Sr2CoIrO6 (C2/m) by r2SCAN+U -> density 6.93 g/cm³, energy above competing phases 35 meV/atom, states at Fermi level 0.36 per eV per atom
Rb2Pt (P63/mmc) by DFT-HSE06 -> computed least direct gap 2.27 eV
(C4H8O2)(Br2) (C2/m) by r2SCAN+rVV10 -> density 2.43 g/cm³, energy above competing phases 251 meV/atom, cohesive energy 3.94 eV/atom
In2Al3P5 (I-4m2) by DFT-HSE06 -> computed least direct gap 2.30 eV
NaFeAs (P4/nmm) by DFT-r2SCAN -> formation energy -0.41 eV/atom
Li2WO4 (Fd-3m) by DFT-r2SCAN -> density 5.78 g/cm³, energy above competing phases 19 meV/atom, cohesive energy 5.62 eV/atom
Na2IrO4 (P21/c) by r2SCAN+rVV10 -> volume 11.9 Å³/atom
MgMn2P2 (P-3m1) by DFT-r2SCAN -> magnetic moment 0.00 μB/atom
NaHoS2 (R-3m) by DFT-r2SCAN -> formation energy -2.16 eV/atom
Ba2MnNbO6 (I4/mmm) by r2SCAN+U+rVV10 -> magnetic moment 0.00 μB/atom
YBe2Si2 (I4/mmm) by DFT-r2SCAN -> magnetic moment 0.00 μB/atom
Fe2Cl3 (Cm), double counting: following, kelvin: 600 by PBEsol+DMFT at 600 K, paramagnetic -> gap of the paramagnet by DMFT 2.8 eV, paramagnet's largest lasting local moment along one axis by DMFT 3.9 μB, largest instantaneous local moment along one axis by DMFT 3.91 μB